V4AlSnC2 (P-6m2) was studied in r2SCAN+SOC, where its ΔH_f equals -0.49 eV/atom.

MgTiIrPt (I4̄m2) was studied in OFR2, where its ΔH_f equals -0.84 eV/atom.

NbWV2Ge2 (P4mm) was studied in r2SCAN, where its ΔH_f equals -0.24 eV/atom.

Within r2SCAN, Nb₆Mo₂WPt₃ (Immm) is found to have a ΔH_f of -0.22 eV/atom.

Within r2SCAN, KCl₃ (potassium trichloride) (R3̄m) is found to have a ΔH_f of -1.15 eV/atom.

Within HSE06, Pt₆ZnGa (Cmmm) is found to have a ΔH_f of -0.41 eV/atom.

B₂CS (I4̄2d) was studied in HSE06, where its ΔH_f equals -0.23 eV/atom.

YCdInO₄ (R3m) was studied in r2SCAN, where its ΔH_f equals -2.25 eV/atom.

Within PET-OMat-S (machine-learned potential), Co₃Sn₂Ge₂ (Immm) is found to have a ΔH_f of 0.02 eV/atom.

Within RPA@r2SCAN, Hf₃C₂F (P3̄m1) is found to have a ΔH_f of -1.26 eV/atom.

Within N12, Mo2MnVPt4 (Cmmm) is found to have a ΔH_f of -0.31 eV/atom.

Within LDA, TaRh₂Al (I4/mmm) (remark: doubtful: it includes the strain energy of another functional's geometry) is found to have a ΔH_f of -0.77 eV/atom.

TiIr₅P (P4/mmm) was studied in PBEsol, where its ΔH_f equals -0.58 eV/atom.

Al2Ir (C2/m) was studied in r2SCAN+SOC, where its ΔH_f equals -0.58 eV/atom.

Within vdW-DF2, Pt2IrCu3 (P4/mmm) (remark: doubtful: it includes the strain energy of another functional's geometry) is found to have a ΔH_f of 0.13 eV/atom.

MnAu₂ (I4/mmm) was studied in MACE-MPA-0 (machine-learned potential), where its ΔH_f equals -0.14 eV/atom.

Within MACE-MPA-0 (machine-learned potential), Pt₃Pd₆TlCd₂ (C2/m) is found to have a ΔH_f of -0.20 eV/atom.

PdF₄ (palladium(IV) fluoride) (I4₁md) was studied in BLYP (remark: doubtful: it includes the strain energy of another functional's geometry), where its ΔH_f equals -1.15 eV/atom.

GaInAsSb (Pmm2) was studied in PBEsol, where its ΔH_f equals -0.13 eV/atom.

Within r2SCAN, RbKCdO2 (I4mm) is found to have a ΔH_f of -1.21 eV/atom.

Within optB86b-vdW, CdTi2O5 (Cmcm) (remark: doubtful: it includes the strain energy of another functional's geometry) is found to have a ΔH_f of -2.67 eV/atom.

Within PET-OMat-S (machine-learned potential), AlPS4 (I-4) is found to have a ΔH_f of -0.58 eV/atom.

YAuSe₂ (C2/m) was studied in r2SCAN, where its ΔH_f equals -1.33 eV/atom.

NbV₄Ge (Cmmm) was studied in HSE06, where its ΔH_f equals -0.22 eV/atom.